First-principles data

Calculations on the reaction Ru(cymene)(chd)* → Ru(cyclo[CH2CHCHCHCHCH])(cymene)* + H* on Ru(0001) precovered with 5.7 CO per nm² (1.59 nm² cell, chd: 1,3-cyclohexadiene, cymene: p-cymene) with harmonic transition-state theory on RPBE//rev-vdW-DF2 (remark: may be too fast, as any rise to the separated fragments isn't counted; the reactant is unbound in this method, so this means little) yield a log10(kf/s⁻¹) at 200 °C of 11.0, a log10(kf/s⁻¹) at 300 °C of 11.5 and a log10(kf/s⁻¹) at 400 °C of 11.8.
Calculations on the dissociation of adsorbed CHCCHO into adsorbed CHCCO and H on Rh(100) with harmonic transition-state theory on rev-vdW-DF2 (remark: this method missed its lab check on barriers) yield a log10(kf/s⁻¹) at 200 °C of 5.9, a log10(kf/s⁻¹) at 300 °C of 7.3, a log10(kf/s⁻¹) at 400 °C of 8.4, a log10 of the reverse reaction rate per site in s⁻¹ at unit coverages and 300 °C of 5.0 and a log10 of the probability of reaction per surface impingement from the gas at 300 °C of 0.0.